Simulation summary

- Mo(110), with half a layer of O in threefold hollows (2×1), band of the umbrella of CH3 bonded to N (mixed with the antisymmetric deformation of CH3 bonded to N; 2 modes per cell) at the reacting site after the step SiMe3(NMe2) → SiMe3* + NMe2*, 1.1 nm² cell: rev-vdW-DF2 (remark: not checked against measurements; the product may have lower forms) infrared intensity per cell for polarization perpendicular to the surface 0.3 km/mol
- Si(111) slab with H atoms on the remaining surface sites, band of the rock of SiH3 bonded to Si (2 modes per cell) at the reacting site after the step Si2H6(g) → Si2H5* + H* (at two neighbouring top atoms (bare Si and bare Si)), 1.2 nm² cell: PBEsol (remark: not checked against measurements; the product may have lower forms) infrared intensity per cell for polarization perpendicular to the surface 12 km/mol
- (101) surface of α-cristobalite SiO2 with 4.9 Q³ silanols/nm², band of the Si-O stretch of OH bonded to Hf and Si (one mode per cell) at the reacting site after the step Hf-O-H* + ZnEt2 → Hf-O-ZnEt* + C2H6 (earlier: HfCl4 binds at O-H and loses Cl as HCl, then H2O replaces the grafted group's Cl with OH, releasing HCl (three times)), 1.6 nm² cell: rev-vdW-DF2 (remark: not checked against measurements; the product may have lower forms) infrared intensity per cell for polarization perpendicular to the surface 36 km/mol
- (0001) face of beta-Si3N4 carrying 6.0 NH2 sites and 6.0 NH sites per nm², band of the N-C stretch of CH2 bonded to C and N (mixed with the N-C stretch of CH3 bonded to N; the higher in wavenumber of 2 such; one mode per cell) at the reacting site before the step N-Hf(NH2)(NEtMe)2* + NH3 → N-Hf(NH2)2(NEtMe)* + HNEtMe (earlier: Hf(NEtMe)4 binds at N-H and loses NEtMe as HNEtMe, then NH3 replaces the grafted group's NEtMe with NH2, releasing HNEtMe), 1.5 nm² cell: PBEsol (remark: not checked against measurements; rough, from few k-points) IR intensity per cell summed over both in-plane directions 34 km/mol
- amorphous Al2O3 with 7.2 OH per nm², band of the bend of OH bonded to Al (mixed with the antisymmetric Al-O stretch of OH bonded to three Al; the lower in wavenumber of 2 such; one mode per cell) at the reacting site before the step O-H* + HfCl4 → O-HfCl3* + HCl, 1.1 nm² cell: r2SCAN+rVV10 (remark: not checked against measurements; one small patch, and a learned potential made the glass; other bonds also changed, which the equation doesn't show; less sure, as it couples to atoms that were held) infrared intensity per cell for polarization perpendicular to the surface 64 km/mol
- Ge(100)-(2×1), with one H on each dimer atom, band of the symmetric C-H stretch of CH3 bonded to N (mixed with the C-H stretch of CH2 bonded to C and N; the higher in wavenumber of 2 such; one mode per cell) at the reacting site after the step Ge-H* + Hf(NEtMe)4 → Ge-Hf(NEtMe)3* + HNEtMe, 1.3 nm² cell: rev-vdW-DF2 (remark: not checked against measurements; the product may have lower forms) infrared intensity per cell for polarization perpendicular to the surface 0.6 km/mol
- (-111)-oriented monoclinic HfO2 with a bare surface, band of the symmetric Si-Cl stretch of Cl bonded to Si (mixed with the Si-Cl stretch of Cl bonded to Hf and Si; one mode per cell) at the reacting site after the step SiCl4 → SiCl3* + Cl*, 1.3 nm² cell: PBEsol (remark: not checked against measurements; the product may have lower forms; rough, from few k-points) IR intensity per cell summed over both in-plane directions 220 km/mol
- Ir(111) with no preadsorbed species, band of the rock of CH3 bonded to C (mixed with the twist of CH2 bonded to C and Ir; twist of CH2 bonded to C and Zn; the highest in wavenumber of 3 such; 2 modes per cell) at the reacting site after the step ZnEt2 → ZnEt* + Et*, 1.0 nm² cell: rev-vdW-DF2 (remark: not checked against measurements; the product may have lower forms) infrared intensity per cell for polarization perpendicular to the surface 0.0 km/mol
- Ru(0001) with no preadsorbed species, band of the C-C stretch of CH bonded to two C and Ru (mixed with the skeletal bend at Ru bonded to two C and 9 Ru; bend of CH bonded to two C and Ru; the 3rd highest in wavenumber of 4 such; one mode per cell) at the reacting site after the step C5H5* → C5H4* + H* (earlier: Cp is adsorbed alone), 1.0 nm² cell: rev-vdW-DF2 (remark: not checked against measurements; the product may have lower forms) infrared intensity per cell for polarization perpendicular to the surface 0.6 km/mol
- InGaZnO4 (amorphous, surface OH: 6.9 nm⁻²), band of the wag of SiH2 bonded to two O (mixed with the Si-O stretch of OH bonded to Si; one mode per cell) at the reacting site after the step O-SiH3* + H2O → O-SiH2(OH)* + H2 (earlier: SiH3(NiPr2) binds at O-H and loses NiPr2 as HNiPr2), 1.2 nm² cell: r2SCAN+rVV10 (remark: not checked against measurements; one small patch, and a learned potential made the glass; the product may have lower forms) infrared intensity per cell for polarization perpendicular to the surface 0.0 km/mol
- bare β-Ga2O3(010), band of the symmetric N-C stretch of CH3 bonded to N (one mode per cell) at the reacting site after the step SiMe3(NMe2) → SiMe3* + NMe2*, 1.4 nm² cell: PBEsol (remark: not checked against measurements; the product may have lower forms; rough, from few k-points) IR intensity per cell summed over both in-plane directions 0.4 km/mol
- W(110) with no preadsorbed species, band of the C-H stretch of CH3 bonded to Si and W (mixed with the antisymmetric C-H stretch of CH3 bonded to N; the higher in wavenumber of 2 such; 2 modes per cell) at the reacting site after the step SiMe3(NMe2) → SiMe3* + NMe2*, 1.1 nm² cell: PBEsol (remark: not checked against measurements; the product may have lower forms) infrared intensity per cell for polarization perpendicular to the surface 3.8 km/mol
- bare Rh(111), band of the up-and-down vibration of H bonded to three Rh (one mode per cell) at the reacting site before the step Et* + H* → C2H6 (earlier: C2H6 dissociates at a bond to H), 1.0 nm² cell: PBEsol (remark: not checked against measurements) infrared intensity per cell for polarization perpendicular to the surface 0.1 km/mol
- adsorbate-free Si0.5Ge0.5(001)-2×1, band of the Si-C stretch of CH3 bonded to Si (mixed with the wag of SiH2 bonded to C and Si; one mode per cell) at the reacting site after the step SiH3CH3(g) → SiH2CH3* + H* (at the two atoms of one dimer (bare Si and bare Si)), 2.5 nm² cell: rev-vdW-DF2 (remark: not checked against measurements; the product may have lower forms) infrared intensity per cell for polarization perpendicular to the surface 14 km/mol